transition-state theory on r2SCAN+rVV10 run on SiOCH model surface of methylated a-SiO2 (2.8 Si-CH3/nm², 1.4 OH/nm²), reaction O-H* + Ru(cymene)(chd) → O-Ru(cymene)(chd·H)* (Ru(cymene)(chd) = (1,3-cyclohexadiene)(p-cymene)ruthenium) at a full inhibitor layer of acetic acid (bound by AcOH + OH* → C2H3O2* + H2O; 0.7 per nm²), 1.45 nm² cell, gas at 10 Pa (remark: not checked against measurements; from a constrained structure, not a true saddle; one patch of a glass that a learned potential made; the product can fall back, so it assumes a further step that takes 1 s; the slab may have a lower form; with estimated vibrations) finished: log10 of the net rate per site in s⁻¹, ignoring competing reactions (150 °C) = -18.0, log10 of the net rate per site in s⁻¹, ignoring competing reactions (250 °C) = -15.5, log10 of the net rate per site in s⁻¹, ignoring competing reactions (350 °C) = -15.3